DFT results

Formula; Space group; Theory; Result
BiNi4O8; R-3m; r2SCAN; "density 5.99 g/cm³; cohesive energy 4.37 eV/atom"
HgCd7Te8; F-43m; r2SCAN+rVV10; "density 6.01 g/cm³; energy above competing phases 1 meV/atom; cohesive energy 2.33 eV/atom"